Calculated properties

| Formula | Space group | System | Functional | Remark | Result |
|---|---|---|---|---|---|
| cubic ZnS (F-43m) doped with I on 1.56% of the S sites (4.0×10²⁰ cm⁻³) | - | non-SOC calculation, ordered array of neutral impurities, host at its undoped r2SCAN lattice constants | LAK on r²SCAN geometries | not checked against measurements | folding-corrected band slope dE/dk at the Fermi surface relative to the undoped band's 0.99; spectral weight of the unfolded band at the Fermi surface 94 %; projection of the band onto I atoms at the Fermi surface 0.4 %; site-projected band weight at the Fermi surface (replaced atom, before doping) 0.9 % |
| (0001)-oriented β-Si₃N₄ with surface concentrations of 6.0 × 10¹⁴ NH₂/cm² and 6.0 × 10¹⁴ NH/cm² | - | C atom (in a molecule with no bond to the surface; bonded to H, 2 C and Hf; one of 10 alike) of intact adsorbed HfCp2Cl2, coverage 0.67 × 10¹⁴ cm⁻² | r²SCAN ΔSCF on r²SCAN+rVV10 geometries | its lab check passed, but had no case like this | C 1s BE (vs. E_vac of the adsorbate-free surface, one-point calibration to experiment) 289.14 eV |
| an extra H atom in amorphous Ta75Si25 | - | mean over cells, no tunneling | RPBE + harmonic transition-state theory on rescaled r²SCAN geometries and vibrations | the same calculation in r2SCAN missed its lab check on diffusion barriers; for H in metallic glasses such barriers are mostly above the measured ones; a learned potential made the glass; may be off by several orders of magnitude | diffusion coefficient at 25 °C as log₁₀(D/(m²/s)) -16.3; diffusion coefficient at 100 °C as log₁₀(D/(m²/s)) -14.4; diffusion coefficient at 400 °C as log₁₀(D/(m²/s)) -10.9 |
| monoclinic ZrO2 | P21/c | C on O's site next to Ca on Zr's site, charge -1, spin 1/2, on the O site with 3 Zr at a mean 2.09 Å, about C1 symmetry, nucleus: O with 1 C at 1.44 Å and 3 Zr at 2.22 to 2.25 Å, 1.44 Å from the atom with the most spin | PBEsol on HSE06 geometries | - | a_iso(¹⁷O) -4.53 MHz; ¹⁷O dipolar hyperfine coupling T (A∥ = a_iso + 2T) -12.4 MHz; ¹⁷O quadrupole coupling constant -6.34 MHz; net spin within the atom's Voronoi cell 0.080 electrons |
| low quartz (silicon(IV) oxide) | - | Al substitutional on Si adjacent to a C substitutional on Si, total magnetic moment 2 μB for q = +1 and 1 μB for q = 0 | HSE06 hybrid DFT | from an extrapolated curve; such barriers missed their lab check, and real ones can be far lower | classical hole trapping barrier from configuration-coordinate potential energy curves, defect charge 0 before capture 0.05 eV; Eb (Marcus), hole capture, q = 0 0.09 eV |
| Al₂O₃ (amorphous) on Ga₂O₃(-201) (β phase) | - | Al atom (bonded to 4 O at 1.80 to 1.88 Å; 1.9 Å from the defect's centre; 4.1 Å into the amorphous Al2O3 from the interface) at an O vacancy (charge +1; spin moment 1 μB; 4.4 Å into the amorphous Al2O3 from the interface) in a stack | r²SCAN ΔSCF on HSE06 geometries | atoms' shifts narrowly missed their lab check; one small model of the interface; the glass has partly ordered; the mean of any spin-split line; the frozen core made Al's shifts 12% off in test molecules | Al 2p chemical shift relative to the same atom in the absence of the defect 0.27 eV |
| cubic indium monophosphide | #216 | P vacancy at the P core of the perfect 60° dislocation, Burgers vector 1/2⟨110⟩, line along ⟨110⟩, glide plane (111), core structure: glide set, with a 5/7 ring and a single period, one defect per 16.7 Å of line | r2SCAN meta-GGA | not checked against measurements | charge transition level ε(+1/-1) in the bulk, relative to the VBM 0.76 eV |
| reaction AlH3(N(CH3)3)* → AlH3* + N(CH3)3* on Al/Ni-terminated NiAl(110) precovered with 2.4 dmap per nm² | - | 1.64 nm² cell, dmap: 1-dimethylamino-2-propoxide | harmonic transition-state theory on optB88-vdW//rev-vdW-DF2 | the same calculation in rev-vdW-DF2 missed its lab check on clean surfaces' barriers; the layer has a lower arrangement that the search missed; the barrier may be far too high, as the path may not begin at the reactant's lowest pose; any barrier to entering the layer is left out; may be too fast, as any rise to the separated fragments isn't counted | log10 of the reactive uptake coefficient at 300 °C, excluding site blocking by the layer -0.1 |
| β-gallium sesquioxide | - | Mg substitutional on Ga adjacent to a Zn substitutional on Ga, charge 0, spin 1, on the Ga site with 4 O at a mean 1.84 Å and the Ga site with 6 O at a mean 2.00 Å, about C1 symmetry, nucleus: Ga with 4 O at 1.81 to 1.90 Å, 4.81 Å from the atom with the most spin | DD-PBE0 on HSE06 geometries | the ground state is unsure | ⁶⁹Ga quadrupole coupling constant 30.3 MHz; net spin within the atom's Voronoi cell -0.006 electrons |
| wurtzite aluminium nitride | - | Zr substitutional on Al adjacent to an Al vacancy, charge -1, spin 1/2, about C1 symmetry, nucleus: Al with 4 N at 1.87 to 1.90 Å, 1.87 Å from the atom with the most spin | r²SCAN on HSE06 geometries | the sign means little, as η is near 1 | ²⁷Al nuclear quadrupole coupling constant (NQCC) 3.68 MHz |
| wurtzite BeO | P63mc | Ni migration by the interstitial mechanism, path: the lowest for long-range travel within one plane, charge 0 | HSE06 hybrid DFT | a rival form or path lies close; not checked against measurements | lowest principal value of the elastic dipole difference, saddle point minus orientation-averaged ground state (positive = expansive) -7.0 eV; middle eigenvalue of ΔP = P_saddle − ⟨P_ground state⟩, with ⟨ ⟩ the average over orientations (positive for lattice expansion) -1.0 eV; max. principal value of the migration dipole tensor, transition state minus orientational average of the ground state (> 0 for expansion) 8.4 eV |
| substitutional Zn at the Si site 3.4 Å below the Si/Ti-terminated TiSi(210) surface | - | axis convention b < c < a | rev-vdW-DF2 | this method missed its lab check on pure metals | Zn-for-Si substitution energy vs. solid zinc and silicon 1.27 eV; ΔE_seg (this site minus the equivalent site at 5.0 Å depth) 0.09 eV |
| Cu | Fm-3m | solute Ga on the (111) surface, unreconstructed, with the A step (close-packed, with a square microfacet), on the vicinal (557) surface with terraces 12.4 Å wide, one Ga per 7.6 Å of step, with Ga as an adatom on the terrace, in an fcc hollow | DFT (PBEsol) | not checked against measurements; on a coarse k-mesh | relative energy ΔE with respect to the preferred terrace adatom site 0.03 eV |
| Aurivillius-phase strontium bismuth tantalum oxide | #36 | Pt substitutional on Sr, best-case growth conditions for incorporation, μ_Pt = 0 eV and μ_Sr = -6.16 eV with the elemental standard states as zero | r²SCAN with HSE06 band edges | not checked against measurements | defect formation energy ΔHD,q (q = +4, EF = EV) -2.70 eV; defect formation energy ΔHD,q (q = +2, EF = EV) -1.03 eV; defect formation energy ΔHD,q (q = +1, EF = EV) 0.63 eV; defect formation energy ΔHD,q (q = 0, EF = EV) 2.16 eV; defect formation energy ΔHD,q (q = -1, EF = EV) 5.39 eV; defect formation energy ΔHD,q (q = -2, EF = EV) 7.84 eV |
| amorphous oxide of Ga and Zn in the atomic ratio 1:1 | - | O atom (neighbours Ga at 1.81 Å (which has 4 O), Ga at 1.81 Å (4 O), Zn at 2.07 Å (4 O); 3.29 Å from the defect) at an O vacancy (charge +2; the missing O was bonded to 2 Ga and 1 Zn; nearest metals Ga at 1.6 Å, Ga at 2.0 Å, Zn at 2.0 Å, Zn at 3.0 Å and Zn at 3.4 Å) | r²SCAN ΔSCF | not checked against measurements; a learned potential made the glass; includes a lasting rearrangement of the glass; without the cell's charged background, about 0.2 eV higher per unit of positive charge | O 1s core-level shift (CLS) from the mean O binding energy in the pristine film -0.24 eV |
| a bilayer of ZrSSe (Se-Zr-S from the bottom) on GaSe in AbbA AbC stacking | - | sites lettered from the bottom, anions in capitals, strained to a common lattice | HSE06-D3(BJ) on r²SCAN+rVV10 geometries | not checked against measurements | electrostatic potential jump from the vacuum below to the vacuum above -35.4 mV |